{"formula": "BaIn", "sg": "I4/mmm", "xc": "PET-OMat-S (machine-learned potential)", "formation energy [eV per atom]": -0.4}
{"formula": "BiAlPAs", "sg": "Pmm2", "xc": "DFT (LDA)", "remark": "doubtful: it includes the strain energy of another functional's geometry", "formation energy [eV per atom]": 0.0}
{"formula": "InSbF6", "sg": "R-3", "xc": "SevenNet-l3i5 (machine-learned potential)", "formation energy [eV per atom]": -2.3}
{"formula": "Sr3Sc2HfO9", "sg": "P-3m1", "xc": "DFT-r2SCAN", "formation energy [eV per atom]": -3.3}
{"formula": "MgBeZn4S6", "sg": "Cm", "xc": "DFT-r2SCAN", "formation energy [eV per atom]": -1.1}
{"formula": "AuCu3", "sg": "P4/nmm", "xc": "WC", "formation energy [eV per atom]": 0.0, "measured": "AuCu3 (L12, Pm-3m): formation enthalpy -26.8 kJ/mol, or -0.0694 eV/atom"}
{"formula": "Sc4PSe3", "sg": "I4/mmm", "xc": "DFT (LDA)", "remark": "doubtful: it includes the strain energy of another functional's geometry", "formation energy [eV per atom]": -1.7}
{"formula": "MgHfPd2", "sg": "Cmmm", "xc": "DFT-PBEsol", "formation energy [eV per atom]": -0.7}